compound & space group & method & result \\
\hline
Tl4CeTe4 & C2/m, monoclinic & r2SCAN+rVV10 shifted to the HSE06 gap & long-wavelength refractive index 3.32; electronic dielectric constant 11.0; refractive index at a wavelength of 589 nm 3.87; long-wavelength birefringence 0.049; birefringence at 589 nm 0.304; direct absorption edge (α = 1 μm⁻¹) 1.34 eV \\
Rb2NaVOF5 & I4mm, tetragonal & r2SCAN+U shifted to the HSE06 gap & long-wavelength refractive index 1.55; electronic dielectric constant 2.39; refractive index at a wavelength of 589 nm 1.56; long-wavelength birefringence 0.154; birefringence at 589 nm 0.167; V-number 57 \\
ZrO(SO4) & Pnma, orthorhombic & r2SCAN shifted to the HSE06 gap & long-wavelength refractive index 1.66; electronic dielectric constant 2.76; refractive index at a wavelength of 589 nm 1.68; long-wavelength birefringence 0.075; birefringence at 589 nm 0.083; V-number 40 \\
Cs4AgAuSb2 & C2/m & r2SCAN+rVV10 shifted to the HSE06 gap & long-wavelength refractive index 2.63; electronic dielectric constant 6.94; refractive index at a wavelength of 589 nm 3.64; long-wavelength birefringence 0.495; birefringence at 589 nm 1.560; direct absorption edge (α = 1 μm⁻¹) 1.87 eV \\
Fr2ZnF4 & I4/mmm, tetragonal & r2SCAN shifted to the HSE06 gap+SOC & long-wavelength refractive index 1.61; electronic dielectric constant 2.60; refractive index at a wavelength of 589 nm 1.63; long-wavelength birefringence 0.004; birefringence at 589 nm 0.004; V-number 69 \\
Li3SbO4 & P2/c, monoclinic & r2SCAN shifted to the HSE06 gap & long-wavelength refractive index 1.79; electronic dielectric constant 3.20; refractive index at a wavelength of 589 nm 1.81; long-wavelength birefringence 0.037; birefringence at 589 nm 0.039; V-number 48 \\
PdCrO4 & Cmmm & r2SCAN shifted to the HSE06 gap & long-wavelength refractive index 3.21; electronic dielectric constant 10.3; refractive index at a wavelength of 589 nm 3.84; long-wavelength birefringence 0.431; birefringence at 589 nm 0.758; direct absorption edge (α = 1 μm⁻¹) 1.88 eV \\
Tl2SmP2S7 & C2/c, monoclinic & r2SCAN+rVV10 shifted to the HSE06 gap & long-wavelength refractive index 2.42; electronic dielectric constant 5.85; refractive index at a wavelength of 589 nm 2.54; long-wavelength birefringence 0.121; birefringence at 589 nm 0.137; V-number 15 \\
AlSiO3 & P-31m & r2SCAN shifted to the HSE06 gap & long-wavelength refractive index 1.69; electronic dielectric constant 2.86; refractive index at a wavelength of 589 nm 1.71; long-wavelength birefringence 0.002; birefringence at 589 nm 0.000; V-number 62 \\
BaB12H12 & P31c, trigonal & r2SCAN shifted to the HSE06 gap & long-wavelength refractive index 1.77; electronic dielectric constant 3.12; refractive index at a wavelength of 589 nm 1.79; long-wavelength birefringence 0.002; birefringence at 589 nm 0.002; V-number 39 \\
Bi2TiO5 & C2/c, monoclinic & r2SCAN shifted to the HSE06 gap+SOC & long-wavelength refractive index 2.26; electronic dielectric constant 5.09; refractive index at a wavelength of 589 nm 2.36; long-wavelength birefringence 0.028; birefringence at 589 nm 0.044; V-number 17 \\
Sc3O2F5 & Pnma, orthorhombic & r2SCAN shifted to the HSE06 gap & long-wavelength refractive index 1.76; electronic dielectric constant 3.11; refractive index at a wavelength of 589 nm 1.79; long-wavelength birefringence 0.050; birefringence at 589 nm 0.055; V-number 53 \\
Cs2LiCu3F12 & R-3m, rhombohedral & r2SCAN shifted to the HSE06 gap & long-wavelength refractive index 1.75; electronic dielectric constant 3.05; refractive index at a wavelength of 589 nm 1.85; long-wavelength birefringence 0.066; birefringence at 589 nm 0.126; V-number 7.2 \\
RaNpO3 & Imma, orthorhombic & r2SCAN shifted to the HSE06 gap & long-wavelength refractive index 2.02; electronic dielectric constant 4.08; refractive index at a wavelength of 589 nm 2.06; long-wavelength birefringence 0.012; birefringence at 589 nm 0.013; V-number 34 \\
KMnCl3 & Pnma, orthorhombic & r2SCAN+U shifted to the HSE06 gap & long-wavelength refractive index 1.72; electronic dielectric constant 2.96; refractive index at a wavelength of 589 nm 1.74; long-wavelength birefringence 0.015; birefringence at 589 nm 0.017; V-number 44 \\
HgGeSe & Pmn21, orthorhombic & r2SCAN+rVV10 shifted to the HSE06 gap & long-wavelength refractive index 3.73; electronic dielectric constant 13.9; refractive index at a wavelength of 589 nm 5.16; long-wavelength birefringence 0.345; birefringence at 589 nm 0.454; direct absorption edge (α = 1 μm⁻¹) 1.31 eV \\
Rb2BiPuS4 & P2/m, monoclinic & r2SCAN+rVV10 shifted to the HSE06 gap & long-wavelength refractive index 2.31; electronic dielectric constant 5.33; refractive index at a wavelength of 589 nm 2.42; long-wavelength birefringence 0.193; birefringence at 589 nm 0.246; direct absorption edge (α = 1 μm⁻¹) 2.82 eV \\
C15H13ClN2O2S & P-1 & r2SCAN+rVV10 shifted to the HSE06 gap & long-wavelength refractive index 1.87; electronic dielectric constant 3.49; refractive index at a wavelength of 589 nm 1.95; long-wavelength birefringence 0.451; birefringence at 589 nm 0.546; V-number 12 \\
NaIBr & C2/m & r2SCAN+rVV10 shifted to the HSE06 gap & long-wavelength refractive index 2.05; electronic dielectric constant 4.20; refractive index at a wavelength of 589 nm 2.20; long-wavelength birefringence 0.857; birefringence at 589 nm 1.138; direct absorption edge (α = 1 μm⁻¹) 3.19 eV \\
RbBiSnS3 & P21/m, monoclinic & r2SCAN+rVV10 shifted to the HSE06 gap & long-wavelength refractive index 2.70; electronic dielectric constant 7.29; refractive index at a wavelength of 589 nm 3.06; long-wavelength birefringence 0.139; birefringence at 589 nm 0.187; direct absorption edge (α = 1 μm⁻¹) 2.22 eV \\
Pb3MnCl8 & C222 & r2SCAN+U+rVV10 shifted to the HSE06 gap & long-wavelength refractive index 1.96; electronic dielectric constant 3.84; refractive index at a wavelength of 589 nm 2.03; long-wavelength birefringence 0.076; birefringence at 589 nm 0.102; V-number 17 \\
GaMoF6 & R-3 & r2SCAN+U shifted to the HSE06 gap & long-wavelength refractive index 1.56; electronic dielectric constant 2.45; refractive index at a wavelength of 589 nm 1.58; long-wavelength birefringence 0.004; birefringence at 589 nm 0.005; V-number 60 \\
C6H12MnN8O2 & C2/c, monoclinic & r2SCAN+rVV10 shifted to the HSE06 gap & long-wavelength refractive index 1.77; electronic dielectric constant 3.13; refractive index at a wavelength of 589 nm 1.81; long-wavelength birefringence 0.468; birefringence at 589 nm 0.511; direct absorption edge (α = 1 μm⁻¹) 2.99 eV \\
Co2P3O10 & P-1, triclinic & r2SCAN+U shifted to the HSE06 gap & long-wavelength refractive index 1.76; electronic dielectric constant 3.11; refractive index at a wavelength of 589 nm 1.35; long-wavelength birefringence 0.342; birefringence at 589 nm 0.318; direct absorption edge (α = 1 μm⁻¹) 1.43 eV \\